vdW-DF2 gives In substituting for Zn (site 3 of 3) in Mg3Cd2Zn3O8 [Pm] (1 in 6) (remark: doubtful: it includes the strain energy of another functional's geometry) a substitution energy of 0.45 eV. r2SCAN meta-GGA predicts that the (11-20) surface of BaIrRhCu [R3m] (6.5 Å film) has a density of states within about 0.2 eV of the Fermi level of 0.720 states/eV per atom, a spin polarisation near the Fermi level of -13.19 % and a largest spin moment on one atom of 0.526 μB. r2SCAN meta-GGA gives Al3BAs4 [Cm] an energy of formation of -0.37 eV/atom. DFT (PBEsol) gives Pt3CoHf12 [Fm-3] a density of states within about 0.4 eV of the Fermi level of 1.093 states/eV per atom and an energy of mixing from Hf3Pt and Hf3Co in the Pm-3n structure of 1.522 meV/atom. MACE-MPA-0 (machine-learned potential) predicts that In2AuNiPd [P3m1] has a lowest optical phonon at the zone centre (negative if imaginary) of 39.63 cm⁻¹. HSE06 hybrid DFT gives a neutral antimony monovacancy in Ag3SbSe3 [R-3] (28-atom host supercell, chemical potentials taken from the elemental phases) (remark: doubtful: it includes the strain energy of another functional's geometry) a defect formation energy of 1.94 eV. r2SCAN meta-GGA gives thallium on the indium site in AlInHg2Cl4 [Cm] (1 out of 4) a lattice constant a of 6.173 Å, a lattice constant b of 13.18 Å, a lattice constant c of 6.351 Å, a mean distance from the doped site to its 8 nearest neighbours of 3.292 Å and a change in volume per atom of 0.723 %. r2SCAN meta-GGA gives TaTi2Sb [P42/mmc] a density of states within about 0.4 eV of the Fermi level of 1.215 states/eV per atom. SOGGA predicts that a neutral phosphorus monovacancy (site 3 of 3) in Nb7TaAs3P5 [C2] (32-atom host supercell, chemical potentials taken from the elemental phases) (remark: doubtful: it includes the strain energy of another functional's geometry) has a defect formation energy of 5.03 eV. r²SCAN+D3(BJ) predicts that a neutral Bi-on-Se antisite (6-fold site) in Bi2Sb2Se3Te3 [C2/m] (30-atom cell) has a calculated widest gap near the Fermi level of 0.244 eV and a calculated gap between filled and empty levels of 0.000 eV. PET-MAD-S 1.6 (machine-learned potential) gives the (11-20) surface of GaInAg2Ca4 [R-3m] (10.4 Å thin film) a surface energy of 0.67 J/m2. PBEsol+D3 predicts that ordered Zn0.2Cd0.8Se [I-4] has a median energy of the optical transitions of 4.188 eV.